First-principles data

Q: What does GGA-PBE give for Mn3Fe2RuAs3 (Amm2, #38) (remark: doubtful: the cell and its end members may not have kept one structure)?
A: The energy of mixing from MnFeAs and MnRuAs in the P-62m structure is 3.765 meV/atom.